{"compound": "Cs₂USBr₅", "space_group": "No. 107", "method": "r2SCAN+U", "magnetization M [Bohr magnetons per atom]": 0.0}
{"compound": "Sn₂SCl₂", "space_group": "No. 11", "method": "r2SCAN+rVV10", "average electron effective mass [m0]": 0.62}
{"compound": "Cs2KLuAs2", "space_group": "Ibam", "method": "r2SCAN+rVV10", "average electron effective mass [m0]": 0.32}
{"compound": "Sc₃WFe₈", "space_group": "No. 160", "method": "r2SCAN", "Sc 3d PDOS per atom integrated over occupied states": 2.0, "Sc 3d-band center vs. E_F (occupied states) [eV]": -1.89, "W 5d PDOS per atom integrated over occupied states": 5.0, "W 5d-band center vs. E_F (occupied states) [eV]": -2.55, "Fe 3d PDOS per atom integrated over occupied states": 6.8, "Fe 3d-band center vs. E_F (occupied states) [eV]": -2.44}
{"compound": "Sr7Y6SeF30", "space_group": "R-3", "method": "r2SCAN", "volume per atom [Å³ per atom]": 14}
{"compound": "Ca₂Mo₃As₃", "space_group": "No. 187", "method": "r2SCAN", "elastic constant C11 [GPa]": 127, "elastic constant C12 [GPa]": 40.6, "elastic constant C13 [GPa]": 40.3, "elastic constant C33 [GPa]": 241, "elastic constant C44 [GPa]": 18.7}
{"compound": "LiCa₃OsO₆", "space_group": "No. 167", "method": "r2SCAN shifted to the HSE06 gap", "calculated excess of the optical onset over the energy gap [eV]": 0.00, "energy at which direct absorption first reaches 10 per micrometre [eV]": 2.84, "linear absorption coefficient (direct transitions, 589 nm) [per μm]": 0.00, "ideal PCE at 0.5 μm absorber thickness (direct transitions only) [%]": 6.9}
{"compound": "NdIrIn₂", "space_group": "No. 63", "method": "r2SCAN", "elastic constant C44 [GPa]": 45.2, "elastic constant C55 [GPa]": 70.3, "elastic constant C66 [GPa]": 20.8}
{"compound": "Bi2OSF2", "space_group": "Pmc21", "method": "r2SCAN shifted to the HSE06 gap with spin–orbit coupling", "n_a(589 nm)": 2.82, "refractive index at 589 nm for light polarized along b": 2.58, "refractive index n in the crystallographic c direction at λ = 589 nm": 2.70}
{"compound": "Ba₂MgIn", "space_group": "No. 225", "method": "r2SCAN", "⟨q_Bader⟩(Ba) [e]": 1.02, "⟨q_Bader⟩(Mg) [e]": -0.51, "⟨q_Bader⟩(In) [e]": -1.54}
{"compound": "Ca₂N₂Se", "space_group": "No. 2", "method": "r2SCAN", "elastic constant C44 [GPa]": 36.2, "elastic constant C55 [GPa]": 31.8, "elastic constant C66 [GPa]": 50.8, "elastic constant C14 [GPa]": 11.3, "elastic constant C15 [GPa]": 0.5, "elastic constant C16 [GPa]": -3.0}
{"compound": "Tm2Te5", "space_group": "Cmcm", "method": "r2SCAN+rVV10", "Tm 5d PDOS per atom integrated over occupied states": 2.0, "Te 5s PDOS per atom integrated over occupied states": 1.8, "Te 5s-band center vs. E_F (occupied states) [eV]": -11.51, "Te 5p PDOS per atom integrated over occupied states": 4.3, "Te 5p-band center vs. E_F (occupied states) [eV]": -3.18}
{"compound": "Rb₄Ba₂SnSb₄", "space_group": "No. 9", "method": "r2SCAN+rVV10", "⟨q_Bader⟩(Rb) [e]": 0.71, "⟨q_Bader⟩(Ba) [e]": 1.30, "⟨q_Bader⟩(Sn) [e]": 0.23, "⟨q_Bader⟩(Sb) [e]": -1.42}
{"compound": "Y2ThRu3", "space_group": "P-3m1", "method": "r2SCAN", "interband ε_2 averaged over 800–2500 nm": 32}
{"compound": "PbS2O3", "space_group": "Pbca", "method": "r2SCAN with spin–orbit coupling", "spin-orbit-induced spin splitting in the valence band [meV]": 0.00, "spin-splitting coefficient α_VB [eV Å]": 0.00, "conduction-band spin splitting [meV]": 0.00, "SOC-induced spin-splitting parameter α (conduction band) [eV Å]": 0.00}
{"compound": "V₂RuIr", "space_group": "No. 38", "method": "r2SCAN", "maximum local spin magnetic moment μ_spin within a sphere [Bohr magnetons]": 0.76}
{"compound": "Pd₃AgB", "space_group": "No. 38", "method": "r2SCAN", "bare Drude plasma energy [eV]": 5.75, "minimum Drude plasma frequency over polarization directions [eV]": 5.46, "−ε′/ε″ (633 nm)": 0.38, "solar absorptance α_s (opaque) [%]": 39, "visible light transmittance of a 10 nm film [%]": 33, "spectral extent of optical hyperbolicity [eV]": 0.00}
{"compound": "Ca₂Au₂Ga", "space_group": "No. 71", "method": "r2SCAN", "remark": "metallic, and in good metals electrons carry most of the heat", "ratio of bulk to shear moduli (K/G)": 3.34, "longitudinal sound velocity [km/s]": 3.36, "speed of sound (transverse waves) [km/s]": 1.56, "mean acoustic wave velocity [km/s]": 1.75, "θ_Debye [K]": 183, "minimum phonon thermal conductivity [W/m·K]": 0.44}
{"compound": "C₂₂H₂₈Br₂N₄O₂PtS₂", "space_group": "No. 2", "method": "r2SCAN+rVV10 shifted to the HSE06 gap", "refractive index at 589 nm in a direction 33° from the a axis": 1.68, "index of refraction at 53° to the b-axis for a wavelength of 589 nm": 2.01, "589 nm refractive index for polarization 19° off the c-axis": 2.07}
{"compound": "Y₂ZnAl", "space_group": "No. 225", "method": "r2SCAN", "shear modulus of elasticity [GPa]": 44.4, "E [GPa]": 109, "Poisson's ratio ν": 0.23, "mass density [g/cm^3]": 4.85, "bulk modulus under hydrostatic loading [GPa]": 66.3, "universal anisotropy": 1.2}
{"compound": "Pt3P2S8", "space_group": "P-3m1", "method": "r2SCAN+rVV10 shifted to the HSE06 gap", "energy at which direct absorption first reaches 1 per micrometre [eV]": 2.99, "calculated excess of the optical onset over the energy gap [eV]": 0.12, "energy at which direct absorption first reaches 10 per micrometre [eV]": 3.48, "linear absorption coefficient (direct transitions, 589 nm) [per μm]": 0.00, "ideal PCE at 0.5 μm absorber thickness (direct transitions only) [%]": 4.2}
{"compound": "C₂H₆KO₆P", "space_group": "No. 14", "method": "r2SCAN+rVV10 shifted to the HSE06 gap", "energy at which direct absorption first reaches 1 per micrometre [eV]": 7.05, "calculated excess of the optical onset over the energy gap [eV]": 0.05, "energy at which direct absorption first reaches 10 per micrometre [eV]": 7.09, "linear absorption coefficient (direct transitions, 589 nm) [per μm]": 0.00, "ideal PCE at 0.5 μm absorber thickness (direct transitions only) [%]": 0.0}
{"compound": "Sn₅W₈O₂₂", "space_group": "No. 176", "method": "HSE06", "calculated E_g (direct) [eV]": 2.38, "calculated band-gap energy (incl. SOC) [eV]": 2.28}
{"compound": "Rh₃CuIn₄", "space_group": "No. 139", "method": "r2SCAN", "interband contribution to ε_2 at 0.5 eV": 70, "interband contribution to ε_2 at 0.75 eV": 32, "interband contribution to ε_2 at 1 eV": 29, "interband contribution to ε_2 at 1.25 eV": 18, "interband contribution to ε_2 at 1.5 eV": 15, "interband contribution to ε_2 at 2 eV": 11}